We ran LDA on Pt2CoNiAl6 (space group Pm) (remark: doubtful: it includes the strain energy of another functional's geometry) and found that its E_mix (ref. PtNiAl3 and PtCoAl3, both P21/m) is -5.364 meV atom⁻¹.